First-principles data

a 3-atom Mg cluster on TiN(111), with a full layer of F in the places of the next N, lowest form found, unreacted with the surface | r2SCAN+rVV10 (remark: this method missed its lab check; an idealized termination) | average adatom–adatom binding energy per atom of the cluster, isolated-adatom reference (positive = attractive) 0.50 eV | E_detach (one atom to an isolated adatom) 0.87 eV | E_f/atom, referenced to the bulk metal 1.19 eV | E_b/n relative to isolated gas-phase atoms (positive = bound) 0.63 eV
rhombohedral LaAlO3 (space group R-3c), Cu on Al's site, net spin 2 μB at charge 0 and 1 μB at charge -1 | HISS (remark: such values missed their lab check) | vertical optical emission energy, conduction band to defect, charge 0 before capture 2.79 eV | E_opt (vertical), electron photoionization to the conduction band from charge -1 5.10 eV | classical (Franck-Condon) emission energy for radiative hole capture at charge -1 1.06 eV | E_opt (vertical), hole photoionization to the valence band from charge 0 3.37 eV
In-Ga-O in the amorphous phase (In:Ga at. ratio 1:2), O atom (neighbours Ga at 1.91 Å (which has 4 O), Ga at 1.93 Å (5 O), In at 2.05 Å (5 O); 1.44 Å from the defect) at an O vacancy (charge +2; the missing O was bonded to 1 In and 2 Ga; nearest metals Ga at 1.7 Å, Ga at 2.0 Å, In at 2.5 Å, Ga at 3.0 Å and Ga at 3.0 Å) | r2SCAN ΔSCF (remark: not checked against measurements; a learned potential made the glass; without the cell's charged background, about 0.2 eV higher per unit of positive charge) | O 1s chemical shift in binding energy, referenced to the average of all O sites in the defect-free film 0.55 eV
Nb_2 on Si(111):CH3, one CH3 per outermost Si atom, lowest-energy structure found, unreacted with the surface | r2SCAN+rVV10 (remark: this method missed its lab check; rests on an intact structure that is metastable against reacting with the surface) | E_f/atom, referenced to the bulk metal 4.67 eV | E_b/n relative to isolated gas-phase atoms (positive = bound) 2.09 eV